First-principles data

Ge2PtSe2S4 in #8 | DFT-LDA (remark: doubtful: it includes the strain energy of another functional's geometry) | energy of mixing from Ge2PtS6 and Ge2PtSe6 in the C2/m structure: 10.62 meV/atom